{"formula": "NbAl3", "sg": "I4/mmm", "case": "D022 structure, under a constant hydrostatic pressure of 4 GPa, in tension along [001], other stresses relaxed, stress and strain counted from the hydrostatic state", "xc": "r²SCAN", "remark": "past the first instability in r2SCAN", "distance between the Al-Al neighbours that the load stretches most (at 32.5% tensile strain) [Å]": 3.369}
{"formula": "the aqueous conversion of [Y(C2H7O7P2)(H2O)6]²⁺ (square antiprismatic, singlet, ligand bound by 2 phosphoryl O, protonated at alcohol O and phosphoryl O ×3) to [Y(C2H7O7P2)(H2O)7]²⁺ (square antiprismatic, singlet, ligand bound by 1 phosphoryl O, protonated at alcohol O and phosphoryl O ×3)", "case": "balanced by liquid water; ligand, in any protonation state: 1-hydroxyethane-1,1-diphosphonate", "xc": "ωB97M-V/SMD//B3LYP-D4 with 12 explicit outer waters and a learned potential's vibrations", "remark": "not checked against measurements; unsure by about 10 kJ/mol", "standard Gibbs energy change at 25 °C [kJ/mol]": 7.0}
{"formula": "aqueous cleavage of the Si-N bond of SiCl(OH)2-NHSiH3 (a cluster model of nitride with leftover Cl) by F⁻", "case": "3 additional explicit H₂O, etchant at 1 mol L⁻¹, associative reaction path", "xc": "ωB97M-V/C-PCM//B3LYP-D4", "remark": "this method missed its lab check", "Gibbs energy of the product complex relative to the separated reactants (25 °C) [kJ/mol]": -46.1}
{"formula": "ZnEt2 adsorbed on bare monoclinic ZrO2(001)", "case": "not dissociated, surface concentration 0.93E14 cm-2", "xc": "ωB97M-V//r2SCAN+rVV10", "remark": "not checked against measurements; the surface is metastable, as it has a lower form", "adsorption energy (negative if bound) [eV]": -1.89}
{"formula": "H-terminated Ge(110) (one H per surface Ge atom)", "case": "etch step (*Ge)(*GeH)GeF2 → the surface without it + GeF2(g) (GeF2 leaving; once the site has reacted with 1 HF), simulation box with 1.36 nm² in-plane area", "xc": "rev-vdW-DF2//r2SCAN+rVV10", "remark": "r2SCAN+rVV10 missed its lab check on barriers", "activation barrier [eV]": 1.21, "reverse barrier (from the adsorbed products) [eV]": 0.77}
{"formula": "NH2 adsorbed on amorphous Ta2O5 with 4.7 OH per nm²", "case": "coverage 0.79 per nm², reacted: NH4 (with H2 from the surface, unbound)", "xc": "r2SCAN+rVV10", "remark": "not checked against measurements; one small patch, and a learned potential made the glass; the surface is metastable, as it has a lower form; other products may be lower", "reactive adsorption energy from the gas (negative if exothermic) [eV]": -0.98}
{"formula": "Si2H6* → 2 SiH3* on Si-precovered Ru(10-15) (5.9 Si/nm²)", "case": "slab area 1.35 × 10⁻¹⁴ cm² per cell", "xc": "harmonic transition-state theory on RPBE//rev-vdW-DF2", "log10 of the backward rate constant in s⁻¹ (300 °C, per site at unit coverages)": -2.3, "log10 of the reaction probability per collision from the gas (300 °C)": 0.0}
{"formula": "(111)-twinned MnP-type NiSi with Si replaced by Ti at the twin boundary", "case": "2.63 solute atoms/nm²", "xc": "r²SCAN", "remark": "the solute changed the boundary's structure", "shortest Ti-Ni distance [Å]": 2.40, "shortest Ti-Si distance [Å]": 2.69, "Bader charge of the Ti solute [e]": 1.45, "expansion normal to the boundary, relative to the clean one [Å]": 0.01}
{"formula": "Zn4SeS3", "sg": "P-43m, no. 215", "case": "Zn-site Na (Na_Zn), ordered compound, μ_i set to the pure elements", "xc": "rev-vdW-DF2 with HSE06 band edges", "remark": "not checked against measurements", "formation energy with Fermi level in mid gap [eV]": 0.49, "most stable charge with Fermi level in mid gap [e]": -1}
{"formula": "amorphous In-Ga-Zn-O (In:Ga:Zn = 3:2:1)", "case": "H atom (of a hydroxyl; nearest O at 0.973 and 2.23 Å; its O has Ga at 1.93 Å (which has 4 O), In at 2.33 Å (6 O), In at 2.60 Å (6 O)) at interstitial H (charge +1; as a hydroxyl; nearest metals Ga at 2.4 Å, Zn at 2.7 Å, In at 2.7 Å, Ga at 2.8 Å and In at 3.2 Å)", "xc": "r²SCAN", "remark": "such values missed their lab check, which had only other elements; a learned potential made the glass", "quadrupole coupling C_Q of ²H [MHz]": 0.278, "field-gradient asymmetry η": 0.04}
{"formula": "SiH3SiH2 adsorbed on Si-terminated CoSi2(111) precovered with 5.4 Co per nm²", "case": "1.12 nm² cell", "xc": "rev-vdW-DF2", "net Bader charge on the adsorbate [e]": 0.12, "work function change on adsorption [eV]": -0.13, "highest harmonic wavenumber of the adsorbate [cm-1]": 2168}
{"formula": "hydroxylated bixbyite-type In2O3(111), 3.4 bridging OH/nm²", "case": "etch step *In + *OH + HF(g) + H2O(g) → *In-F + H2O(g) + H2O(g) (HF turning OH into H2O, with H2O as the proton's relay), simulation box with 1.78 nm² in-plane area", "xc": "RPBE//r2SCAN+rVV10", "remark": "not checked against measurements; includes a rearrangement after desorption", "desorption energy of both gaseous products [eV]": 0.70}
{"formula": "Si", "case": "S–Sn defect pair (S_Si–Sn_Si), charge +1, spin 1/2, about C3v symmetry, nucleus: Si with 4 Si at 2.36 Å, 5.86 Å from the atom with the most spin, mean of 6 alike", "xc": "HSE06", "remark": "probably depends on the cell's size; the isotropic part lacks core polarization", "isotropic ²⁹Si hyperfine coupling a [MHz]": -15.6, "axial ²⁹Si hyperfine coupling b (A∥ = a + 2b) [MHz]": -0.49}
{"formula": "(101) face of α-cristobalite (SiO2) bearing 4.9 single silanols (≡Si–OH) per square nanometre", "case": "reaction Sn-O-H* + SiH(NMe2)3 → Sn-O-SiH(NMe2)2* + HNMe2 (next cycle's ligand exchange; following O-H* + SnCl4 → O-SnCl3* + HCl and then O-SnCl3* + H2O → O-SnCl2(OH)* + HCl and then O-SnCl2(OH)* + H2O → O-SnCl(OH)2* + HCl and then O-SnCl(OH)2* + H2O → O-Sn(OH)3* + HCl; the grafted Sn is bonded to one O and one OH of the surface), simulation box cross-sectional area: 1.63 nm2", "xc": "r2SCAN+rVV10", "remark": "the starting surface has a lower form", "H-N distance at the transition state (a bond that the reaction forms) [Å]": 1.88, "Si-O distance at the transition state (a bond that the reaction forms) [Å]": 1.94, "H-O distance at the transition state (a bond that the reaction forms) [Å]": 2.45, "O-H distance at the transition state (a bond that the reaction breaks, shorter of two) [Å]": 0.96, "O-H distance at the transition state (a bond that the reaction breaks, longer of two) [Å]": 0.99, "Si-N distance at the transition state (a bond that the reaction breaks) [Å]": 1.77}
{"formula": "Ta at the Σ3 (112) coherent twin (symmetric tilt about [1-10]) in bcc W", "case": "substituted for W, areal solute concentration 2.71 atoms/nm²", "xc": "r²SCAN", "remark": "the solute's site lies off the boundary plane", "shortest Ta-W distance [Å]": 2.77, "Bader charge of the Ta solute [e]": 0.82, "expansion normal to the boundary, relative to the clean one [Å]": 0.03}
{"formula": "pristine (10-10) facet of β-phase Si3N4", "case": "Cl atom (bonded to Hf; one of 2 alike) of intact adsorbed HfCl4, θ = 0.76 nm⁻²", "xc": "r2SCAN+rVV10", "remark": "partly dissociated, with a bond stretched by over 18%; at best metastable, as a reacted form is lower", "bond length Cl-Hf [Å]": 2.31, "height above the adsorbate-free surface's top heavy atom [Å]": 2.7}
{"formula": "Mg+Hf co-substituted rocksalt AlN (cation-site fractions: 25% Mg, 25% Hf)", "case": "zero pressure, one Al24Mg12Hf12N48 SQS", "xc": "HSE06 on r2SCAN+rVV10 geometries", "remark": "not checked against measurements", "highest filled level relative to the wurtzite phase's (aligned at the anions) [eV]": -0.15, "lowest empty level relative to the wurtzite phase's (aligned at the anions) [eV]": -0.62}
{"formula": "isolated Ni atom adsorbed at the B-type ledge of Zr(0001) (triangular microfacet geometry)", "xc": "transition-state theory on RPBE with PBEsol's prefactor", "remark": "the same calculation in r2SCAN+rVV10 missed its lab check on barriers; the adatom is metastable, as it's lower once it enters or rearranges the surface; the program warned about an electronic state; the slab's magnetism may be an artefact; only a scale, as the barrier is under 3 kT", "rate per path of hopping along the step's foot (100 °C) [s⁻¹]": 1.7e+11, "rate per path of hopping along the step's foot (250 °C) [s⁻¹]": 3.5e+11, "rate per path of hopping along the step's foot (400 °C) [s⁻¹]": 5.1e+11}
{"formula": "intermediate in the aqueous oxidation of the Ge-Ge bond of Ge(OH)3-GeH3 (a cluster model of germanium) by H2O2 with NH3", "case": "3 further explicit waters, etchant at 1 mol/L, its parts already together, multistep oxidation; at this point: adduct", "xc": "ωB97M-V/SMD//B3LYP-D4", "Ge-Ge Wiberg bond order (bond to the leaving group)": 0.88, "intrinsic atomic orbital charge on the central Ge [e]": 1.33, "intrinsic atomic orbital charge on the leaving Ge [e]": 0.22}
{"formula": "CdTe", "case": "Cd-site Pb (Pb_Cd), net spin moment: 1 μB for charge +1, 0 μB for charge 0", "xc": "r²SCAN", "remark": "such energies were too low in their lab check", "vertical emission energy if radiative (electron capture at charge +1) [eV]": 0.72, "vertical photoionization energy (electron release from charge 0) [eV]": 1.09, "vertical emission energy if radiative (hole capture at charge 0) [eV]": 0.08, "vertical photoionization energy (hole release from charge +1) [eV]": 0.45}
{"formula": "amorphous In-Zn-O with In:Zn = 1:3", "case": "O atom (bonded to 1 In and 3 Zn; 3.01 Å from the defect) at an O vacancy holding two H (charge 0; as two H on metals; the missing O was bonded to 4 Zn; nearest metals Zn at 1.7 Å, Zn at 2.0 Å, Zn at 2.5 Å, Zn at 3.1 Å and Zn at 3.4 Å)", "xc": "HSE06 on r2SCAN geometries", "remark": "such values missed their lab check; a learned potential made the glass; includes a lasting rearrangement of the glass", "quadrupole coupling C_Q of ¹⁷O [MHz]": -2.99}
{"formula": "InAlP2:Ge (P-4m2, [Ge] = 6.8×10²⁰ cm⁻³, 6.25% of In sites)", "case": "ordered alloy, periodic dopants in charge state q = 0, undoped lattice parameters from r2SCAN, w/o SOC", "xc": "TASK on r2SCAN geometries", "remark": "not checked against measurements; other states lie between the host-like edges; the band edge that is followed isn't the host's outermost in this method", "calculated change in the band gap on doping (between the host-like band edges) [eV]": -0.034}
{"formula": "gaseous GeF4(PMe3)", "case": "name: tetrafluoro(trimethylphosphine)germanium", "xc": "binary-encounter-Bethe (BEB) theory on G0W0 levels//ωB97X-D3(BJ)", "remark": "not checked against measurements", "electron energy at the peak of the ionization cross section [eV]": 88}
{"formula": "H-terminated diamond(110)", "case": "neutral P atom on C's site, slab model with a 1.07 nm² lateral cell", "xc": "rev-vdW-DF2//r2SCAN+rVV10", "remark": "r2SCAN+rVV10 missed its lab check; a carrier lies partly on the slab's underside; its electronic state is in doubt", "segregation energy from the fifth atomic layer to the top atomic layer (negative if favourable) [eV]": -1.66, "segregation energy from the fifth atomic layer to the second atomic layer (negative if favourable) [eV]": -0.49, "segregation energy from the fifth atomic layer to the third atomic layer (negative if favourable) [eV]": -0.13, "segregation energy from the fifth atomic layer to the fourth atomic layer (negative if favourable) [eV]": -0.03, "segregation energy from the fifth atomic layer to the top atomic layer, with that site's H gone to the gas as ½ H2 (negative if favourable) [eV]": -3.10}